Simulation summary

Compound & System & Method & Result \\
\hline
fourth transition state in the aqueous cleavage of the Ti-O bond of Ti(OH)3-OTi(OH)3 (a cluster model of TiO2) by HF2⁻ with NH4⁺ & 3 further explicit waters, etchant at 1 mol/L, its parts already together, a path on which the metal first binds the new group; at this point: Ti-O breaks & B3LYP-D4/C-PCM & Ti-O distance (bond to the leaving group) 2.894 Å; magnitude of the imaginary frequency 94 cm-1 \\
TS1 for Ti-O cleavage of Ti(OH)$_{2}$F-OTi(OH)$_{3}$ (TiO$_{2}$ cluster model) by HF + H$_{3}$O⁺ in aqueous solution & 3 further explicit waters, etchant at 1 mol/L, its parts already together, a path on which the metal first binds the new group; at this point: Ti-F forms and H transfer & B3LYP-D4/C-PCM & Ti-O distance (bond to the leaving group) 1.843 Å; magnitude of the imaginary frequency 120 cm-1; Ti-F distance (forming bond) 2.400 Å; angle between the forming bond and the bond to the leaving group 82 degrees \\